| Compound | Space group | experiment | Method | Result |
|---|---|---|---|---|
| Ba2 O5 Sb2 | P21/c | - | r2SCAN+rVV10 | density ρ 6.29 g/cm3; signed distance to the hull of all other phases (positive above) 28 meV atom⁻¹; cohesion energy 4.99 eV per atom |
| CsGeF3 | R3m | - | r2SCAN+rVV10 | density ρ 4.29 g/cm3; signed distance to the hull of all other phases (positive above) 103 meV atom⁻¹; cohesion energy 4.15 eV per atom |
| Cu2 Sn1 Zr1 | P63/mmc | - | DFT-r2SCAN | density ρ 8.31 g/cm3; signed distance to the hull of all other phases (positive above) 15 meV atom⁻¹; cohesion energy 4.49 eV per atom; DOS at EF 0.17 per eV per atom |
| Ba1 Ga1 La1 | Cmcm | - | DFT-PBE | density ρ 4.88 g/cm3; signed distance to the hull of all other phases (positive above) 55 meV atom⁻¹; cohesion energy 3.25 eV per atom; DOS at EF 1.43 per eV per atom |
| Rb2Li3GaO4 | Ibam | - | DFT-r2SCAN | density ρ 4.00 g/cm3; signed distance to the hull of all other phases (positive above) -33 meV atom⁻¹; cohesion energy 3.98 eV per atom |
| TlHF2 | I4/mcm | - | r2SCAN+rVV10 | density ρ 6.82 g/cm3; signed distance to the hull of all other phases (positive above) -12 meV atom⁻¹; cohesion energy 3.46 eV per atom |
| SrZrSb | I4/mmm | - | DFT-PBE | density ρ 5.59 g/cm3; signed distance to the hull of all other phases (positive above) 104 meV atom⁻¹; cohesion energy 4.20 eV per atom; DOS at EF 0.95 per eV per atom |
| In1 O8 P2 Sc1 | I-4m2 | - | DFT-r2SCAN | density ρ 4.50 g/cm3; signed distance to the hull of all other phases (positive above) 17 meV atom⁻¹; cohesion energy 5.68 eV per atom |
| Al1 O4 V1 | Cmcm | - | DFT-r2SCAN | density ρ 3.65 g/cm3; signed distance to the hull of all other phases (positive above) 21 meV atom⁻¹; cohesion energy 6.11 eV per atom |
| Zr3Al3C5 | R3m | Zr3Al3C5 (P63/mmc): density 5.02 g/cm³ (ceramic) | DFT-r2SCAN | density ρ 5.11 g/cm3; signed distance to the hull of all other phases (positive above) 29 meV atom⁻¹; cohesion energy 6.65 eV per atom; DOS at EF 0.09 per eV per atom |
| As1 P1 Pd1 | Cc | - | DFT-r2SCAN | density ρ 6.38 g/cm3; cohesion energy 3.84 eV per atom |
| trigonal Li2ZrF6 | - | - | DFT-r2SCAN | density ρ 3.69 g/cm3; signed distance to the hull of all other phases (positive above) -10 meV atom⁻¹; cohesion energy 5.24 eV per atom |
| LaIrSi | P213 | - | DFT-r2SCAN | density ρ 9.05 g/cm3; signed distance to the hull of all other phases (positive above) -73 meV atom⁻¹; cohesion energy 6.34 eV per atom; DOS at EF 0.31 per eV per atom |
| BaZn4O5 | Cmmm | - | DFT-r2SCAN | density ρ 6.38 g/cm3; signed distance to the hull of all other phases (positive above) 52 meV atom⁻¹; cohesion energy 4.05 eV per atom |
| defect chalcopyrite HgAl2S4 | - | density 4.11 g/cm³ (tetragonal, chalcopyrite type, X-ray density) | DFT-r2SCAN | density ρ 3.99 g/cm3; signed distance to the hull of all other phases (positive above) -32 meV atom⁻¹; cohesion energy 3.77 eV per atom |
| Ac3 Au2 Si2 | Immm | - | DFT-r2SCAN | density ρ 9.52 g/cm3; cohesion energy 4.62 eV per atom; DOS at EF 0.542 per eV per atom |